Si<sub>2</sub>N<sub>2</sub>O (Cmc2<sub>1</sub>), N–N defect pair (N<sub>O</sub>–N<sub>O</sub>), charge -1, spin 1/2, about Cs symmetry, nucleus: O with 2 Si at 1.62 Å, 5.19 Å from the atom with the most spin, mean of 2 alike
functional: DFT-HSE06
remark: this charge is never the stable one
¹⁷O HFC principal value A<sub>ii</sub> (lowest in magnitude): -2.02 MHz
oxygen-17 hyperfine interaction tensor eigenvalue with the middle absolute value: -2.07 MHz
¹⁷O principal hyperfine coupling constant (largest in magnitude): -3.24 MHz
core contribution to the ¹⁷O Fermi contact term: 0.23 MHz

α-Al<sub>2</sub>O<sub>3</sub> (R-3c), C–Ga defect pair (C<sub>O</sub>–Ga<sub>Al</sub>), charge state 0, C1 symmetry
functional: DFT-r2SCAN
bond length r(C–Ga) in the defect centre: 1.894 Å
net spin magnetic moment: 2 Bohr magnetons

bare Co(0001) facet, reaction AlCl3 → AlCl2* + Cl* (dissociative adsorption), A = 0.84 nm² per surface cell
functional: r²SCAN+rVV10
remark: the saddle covers only a later part of the step; the saddle may be that of another motion
zero-point-energy correction to the energy barrier from the initial state of the path: -0.01 eV
ZPE(TS) − ZPE(separated reactants): 0.00 eV

cubic Y<sub>2</sub>O<sub>3</sub> (Ia-3), Ge–O defect pair (Ge<sub>Y</sub>–O<sub>i</sub>), charge +2, spin 1/2, on the Y site with 6 O at a mean 2.28 Å, about C1 symmetry, nucleus: Y with 6 O at 2.21 to 2.41 Å, 2.33 Å from the atom with the most spin
functional: DFT-HSE06
remark: the isotropic part lacks core polarization
⁸⁹Y isotropic hyperfine coupling constant: 5.36 MHz
⁸⁹Y dipolar hyperfine coupling constant T (A∥ = A<sub>iso</sub> + 2T): 0.18 MHz

*Al(CH<sub>3</sub>)<sub>2</sub>Cl<sub>2</sub> + *RuCl(CO)<sub>3</sub> → *Ru(CH<sub>3</sub>)Cl(CO)<sub>3</sub> + *Al(CH<sub>3</sub>)Cl<sub>2</sub> on the mixed Al/Ru-terminated RuAl(110) surface
functional: rev-vdW-DF2
remark: the barrier may be far too high, as the path may not begin at the reactant's lowest pose; the path may not begin at the reactant's pose
breaking Al-C bond distance at the TS: 2.22 Å
forming C-Ru bond distance at the TS: 2.48 Å
magnitude of the imaginary vibrational wavenumber at the saddle point, slab kept rigid: 292 cm^-1
net atomic Bader charges summed over the adsorbate in the transition state: -2.44 e
ΔZPE‡ (forward): 0.05 eV

(-111)-oriented monoclinic ZrO<sub>2</sub> after surface hydroxylation (4.5 × 10¹⁴ OH/cm² in bridging sites), surface Zr atom (bonded to 7 O, and to O of the adsorbate; 1.2 Å below the adsorbate-free surface's top heavy atom) beside intact adsorbed RuCpEt(CO)2, coverage 0.75 × 10¹⁴ cm⁻²
functional: PBEsol ΔSCF on r²SCAN+rVV10 geometries
remark: its lab check passed, but had no case like this; less sure for a transition metal in a compound
Zr 3d5/2 core-level shift with respect to the substrate line: 0.47 eV

dissociation (CH<sub>3</sub>)<sub>3</sub>CNH<sub>2</sub>* → CH<sub>3</sub>C(CH<sub>2</sub>)(CH<sub>3</sub>)NH<sub>2</sub>* + H* on the Mo(110) surface precovered with 1.1 toluene molecules per nm², in-plane cell area 1.75 nm²
functional: harmonic transition-state theory on RPBE//rev-vdW-DF2
remark: may be too fast, as any rise to the separated fragments isn't counted
log10 of the forward rate constant in s⁻¹ at 200 °C: 3.8
log10 of the forward rate constant in s⁻¹ at 300 °C: 5.3
log10 of the forward rate constant in s⁻¹ at 400 °C: 6.3

Ir (Fm-3m), decohesion at a (111) layer of yttrium atoms substituting for iridium, Y areal density 3.91 nm⁻², i.e. 1 per 4 in-plane primitive cells, uncharged cell, interlayer spacing 2.22 Å at the cut
functional: DFT-r2SCAN
unrelaxed cleavage energy at full separation: 4.719 J/m^2

aqueous cleavage of the Si-Si bond of SiF<sub>2</sub>-Si on an edge of a ten-atom silicon cage capped with H, as on a (100) face (a cluster model of silicon), by HF with H<sub>3</sub>O⁺, associative reaction path, 1 M etchant as a preformed complex, 3 added explicit waters
functional: LC-ωPBE-D3(BJ)/SMD//B3LYP-D4
remark: this method missed its lab check; B3LYP-D4 and ωB97M-V disagree, so the saddle may be misplaced
Gibbs energy of activation at 25 °C taken as the largest increase from the reactants or any preceding minimum: 120.6 kJ mol⁻¹
base-10 logarithm of the per-bond Eyring rate in s⁻¹ at 25 °C and a pre-associated etchant concentration of 1 mol L⁻¹: -8.3

the gas-phase dissociative electron attachment e⁻ + Mg(OH)(Me-amd) → Mg(Me-amd) + OH⁻, Me-amd: N,N'-dimethylacetamidinato
functional: PBE0-D3(BJ)//ωB97X-D3(BJ)
remark: not checked against measurements
thermodynamic threshold (T = 0 K): 3.08 eV

Co/Au(111) (single adatom, B step, triangular microfacet)
functional: DFT-PBEsol
remark: the same calculation in r2SCAN+rVV10 missed its lab check on barriers
activation energy for adatom hopping on the upper terrace: 0.099 eV
ledge diffusion barrier, hopping at the foot of the step: 0.347 eV
interlayer hopping barrier E<sub>a</sub>, upper step edge → lower terrace: 0.535 eV
Ehrlich–Schwoebel barrier for hopping (step-descent saddle energy minus terrace saddle energy): 0.336 eV
step-edge exchange barrier for downward transport, referenced to the adatom at the upper edge: 0.101 eV
additional step-edge barrier for exchange descent, taken as descent saddle energy minus terrace saddle energy: -0.098 eV

β-Si3N4(0001) with 6.0 NH2 and 6.0 NH per nm², reaction N-H* + SiMe2(OMe)2 → N-SiMe2(OMe)* + MeOH (first ligand exchange), 1.50 nm² cell
functional: r²SCAN+rVV10
slab HOMO energy vs. vacuum before reaction: -4.24 eV
vacuum-aligned lowest empty level of the slab before the surface reaction: -0.54 eV
outward dipole moment of the cell at the transition state relative to the unreacted surface: -0.25 e Å